[r²SCAN+rVV10] freestanding anatase-phase (I41/amd) TiO₂ nanosheet with (110) faces and 10 cation layers, pristine surface (remark: not checked against measurements; these methods wrongly put other TiO2 phases below rutile): E − E_bulk(rutile, P42/mnm) = 475.6 meV per cation, bulk transformation energy from rutile (P42/mnm) to the polymorph from which the slab was cut = -4.3 meV per cation